{"compound": "Sc2SeS", "space_group": "P63/mmc", "system": "Cl substituting for Se, 1 in 8", "method": "MS-B86bl", "remark": "doubtful: it includes the strain energy of another functional's geometry", "substitution energy E_sub [eV]": 1.16}
{"compound": "Zr2S3", "space_group": "No. 148", "system": "Hf_Zr (site 2 of 3), substituted fraction x = 1/16", "method": "PBEsol", "mean density of states in a window of roughly ±0.4 eV centred on EF [states/eV per atom]": 0.416}
{"compound": "HfPtS2Se2", "space_group": "No. 156", "method": "rVV10", "calculated largest gap near EF [eV]": 0.310, "calculated E_gap (HOMO-LUMO) [eV]": 0.310}
{"compound": "V2Pd5", "space_group": "No. 15", "system": "(110)-oriented surface, 8.7 Å thick", "method": "r²SCAN", "mean nearest-neighbor separation [Å]": 2.588, "z_max − z_min of the slab's atomic positions [Å]": 7.978, "closest atom–atom distance [Å]": 2.491}
{"compound": "Hf2SnSe6", "system": "sheet", "method": "r²SCAN", "remark": "doubtful", "calculated largest gap near EF [eV]": 0.695}
{"compound": "MnZn2O3", "space_group": "Cc", "system": "Se substituting for O (site 1 of 3), 1 in 18", "method": "WC", "net spin magnetic moment per cell [μB]": 0.074, "highest spin moment of any atom [μB]": 4.374}
{"compound": "orthorhombic BaSiO3", "system": "Ge_Si, 12.5% Ge substitution", "method": "HSE06", "calculated largest gap near EF [eV]": 6.138, "calculated E_gap (HOMO-LUMO) [eV]": 6.138}
{"compound": "YIr3", "space_group": "No. 12", "system": "(100)-oriented surface, 8.6 Å thick", "method": "optPBE-vdW", "mean density of states in a window of roughly ±0.2 eV centred on EF [states/eV per atom]": 0.978}
{"compound": "Y3SeS2", "space_group": "No. 164", "system": "Sc_Y (next to 6 S), substituted fraction x = 1/12", "method": "r²SCAN+SOC", "mean density of states in a window of roughly ±0.4 eV centred on EF [states/eV per atom]": 0.476}
{"compound": "Y4AlCl5", "space_group": "No. 12", "system": "(010)-oriented surface, 5.6 Å thick", "method": "r²SCAN", "work function [eV]": 3.01}
{"compound": "AgBSe2", "space_group": "P1", "system": "Br substituting for Se (site 2 of 4), 1 in 16", "method": "PBEsol", "cell parameter a [Å]": 4.588, "length of lattice vector b [Å]": 7.258, "c [Å]": 7.260, "average distance from the impurity site to the 2 nearest atoms [Å]": 2.068, "ΔV/V (per-atom volumes) [%]": 1.201}
{"compound": "3R-CuAlO2", "system": "W_Cu, substituted fraction x = 1/16", "method": "PBEsol", "remark": "doubtful: the cell isn't fully relaxed", "net spin magnetic moment per cell [μB]": 3, "highest spin moment of any atom [μB]": 1.149}
{"compound": "Mg8LaSb6", "space_group": "No. 148", "system": "Pb_Sb, substituted fraction x = 1/12", "method": "optB86b-vdW", "remark": "doubtful: it includes the strain energy of another functional's geometry", "substitution energy E_sub [eV]": 0.96}
{"compound": "Na2LiIrCl6", "space_group": "No. 146", "method": "LDA", "calculated largest gap near EF [eV]": 2.080, "calculated E_gap (HOMO-LUMO) [eV]": 2.080}
{"compound": "Zr2Ti3CrN6", "space_group": "No. 2", "system": "Sc_Zr, substituted fraction x = 1/4", "method": "HSE06", "remark": "doubtful: the cell isn't fully relaxed", "mean density of states in a window of roughly ±0.4 eV centred on EF [states/eV per atom]": 0.273, "spin polarization ratio near the Fermi energy [%]": -20.46, "net spin magnetic moment per cell [μB]": 3.755, "highest spin moment of any atom [μB]": 2.468}
{"compound": "Ca2LaIr", "space_group": "Pnma", "system": "(100) surface, 11.3 Å film", "method": "HSE06", "work function [eV]": 2.96}